Calculations on RbMn2AlO6 (No. 163) with r2SCAN+rVV10 yield a bulk elastic modulus of 76 GPa.